La₃SnO (space group Pm-3m), +1.6% biaxial strain in the (001) plane, other dimensions held | r²SCAN | average nearest-neighbor distance: 2.762 Å | shortest La–neighbor distance in the first coordination shell: 2.530 Å | maximum first-shell La–neighbour separation r_max: 2.571 Å
HfVCSi (space group Pmn2₁), on the lattice of HfTiCSi | GGA-PBEsol | average nearest-neighbor distance: 2.193 Å | V-site bond length averaged over the 6 nearest neighbours: 2.325 Å
Ag₂ZnGeS₄ (space group Pc), on the lattice of Ag2ZnSiS4 | r²SCAN | average nearest-neighbor distance: 2.296 Å | Ge-site bond length averaged over the 4 nearest neighbours: 2.217 Å
lithium tetraiodoaluminate (space group I-4), -1.5% biaxial strain in the (100) plane, other dimensions held | HSE | average nearest-neighbor distance: 2.587 Å | shortest I–neighbor distance in the first coordination shell: 2.548 Å | maximum first-shell I–neighbour separation r_max: 2.785 Å
BaCuAs (space group P-6m2), on the lattice of BaCuP | r²SCAN | average nearest-neighbor distance: 2.719 Å | As-site bond length averaged over the 3 nearest neighbours: 2.411 Å
Sn7C (space group P-43m), +4.5% shear strain between [001] and [110] | r²SCAN | average nearest-neighbor distance: 2.499 Å | shortest Sn–neighbor distance in the first coordination shell: 2.300 Å | maximum first-shell Sn–neighbour separation r_max: 2.851 Å
InGaSe₂ (space group P3m1), +4.5% shear strain between [11-20] and [0001] | HSE06+D3 | average nearest-neighbor distance: 2.551 Å | shortest In–neighbor distance in the first coordination shell: 2.605 Å | maximum first-shell In–neighbour separation r_max: 2.621 Å
Y2Ni2Al (space group Immm), on the lattice of Er2Ni2Al | GGA-PBEsol | average nearest-neighbor distance: 2.616 Å | Y-site bond length averaged over the 15 nearest neighbours: 3.136 Å
La₃YS₆ (space group P3m1), -1.5% biaxial strain in the (11-20) plane, other dimensions held | r²SCAN | average nearest-neighbor distance: 2.808 Å | shortest S–neighbor distance in the first coordination shell: 2.699 Å | maximum first-shell S–neighbour separation r_max: 3.674 Å
In₃Al₃Sb₂As₄ (space group P3m1), -3% biaxial strain in the (11-20) plane, other dimensions held | HSE | average nearest-neighbor distance: 2.514 Å | shortest Al–neighbor distance in the first coordination shell: 2.402 Å | maximum first-shell Al–neighbour separation r_max: 2.602 Å
tungsten monoboride (space group Cmcm), on the lattice of CrB | r²SCAN | average nearest-neighbor distance: 1.949 Å | W-site bond length averaged over the 7 nearest neighbours: 2.181 Å
LiBaSb (space group P-6m2), on the lattice of LiBaAs | GGA-PBEsol | average nearest-neighbor distance: 2.869 Å | Sb-site bond length averaged over the 3 nearest neighbours: 2.587 Å
GaGeO3 (space group P-31m), on the lattice of GaSiO3 | r²SCAN | average nearest-neighbor distance: 1.843 Å | Ge-site bond length averaged over the 6 nearest neighbours: 1.839 Å
InGa₃P₂Sb₂ (space group P-4m2), on the lattice of InGa3P2As2 | r²SCAN | average nearest-neighbor distance: 2.421 Å | Sb-site bond length averaged over the 4 nearest neighbours: 2.584 Å
Cs₂ZrBr₅I (space group I4mm), +1.6% biaxial strain in the (100) plane, other dimensions held | r²SCAN | average nearest-neighbor distance: 2.959 Å | shortest I–neighbor distance in the first coordination shell: 2.906 Å | maximum first-shell I–neighbour separation r_max: 2.906 Å
CdMnTe₂ (space group Pmm2), on the lattice of CdZnTe2 | r²SCAN | average nearest-neighbor distance: 2.728 Å | Mn-site bond length averaged over the 4 nearest neighbours: 2.704 Å
ScRu₂GeP (space group I4mm), on the lattice of LaRu2GeP | r²SCAN | average nearest-neighbor distance: 2.514 Å | Sc-site bond length averaged over the 18 nearest neighbours: 3.341 Å
WRh₂Al (space group I4/mmm), on the lattice of TaRh2Al | GGA-PBEsol | average nearest-neighbor distance: 2.696 Å | W-site bond length averaged over the 12 nearest neighbours: 2.747 Å
ZrSn₂S₂Se₄ (space group P3m1), +2.4% uniaxial strain along [0001], other dimensions held | r²SCAN+D3(BJ) | average nearest-neighbor distance: 2.649 Å | shortest S–neighbor distance in the first coordination shell: 2.572 Å | maximum first-shell S–neighbour separation r_max: 2.607 Å
Ti₆SeO₅ (space group P-62m), +2% biaxial strain in the (10-10) plane, other dimensions held | r²SCAN | average nearest-neighbor distance: 2.219 Å | shortest O–neighbor distance in the first coordination shell: 2.180 Å | maximum first-shell O–neighbour separation r_max: 2.370 Å
AlB₂P₂As (space group Imm2), +1% biaxial strain in the (100) plane, other dimensions held | HSE | average nearest-neighbor distance: 2.090 Å | shortest P–neighbor distance in the first coordination shell: 2.028 Å | maximum first-shell P–neighbour separation r_max: 2.058 Å
Mg₃ZnSi₂O₈ (space group R-3m), on the lattice of Mg3ZnGe2O8 | r²SCAN | average nearest-neighbor distance: 1.811 Å | Si-site bond length averaged over the 4 nearest neighbours: 1.685 Å
AgGa3As2Te2 (space group P-4m2), on the lattice of AgAl3As2Te2 | r²SCAN | average nearest-neighbor distance: 2.555 Å | Ga-site bond length averaged over the 4 nearest neighbours: 2.533 Å
SnZrSi₂O₇ (space group C2), on the lattice of SnZrGe2O7 | HSE | average nearest-neighbor distance: 1.751 Å | Si-site bond length averaged over the 4 nearest neighbours: 1.655 Å